First-principles data

[r2SCAN+U] potassium hexafluorocobaltate(III) (space group No. 2): volume = 15.9 Å³/atom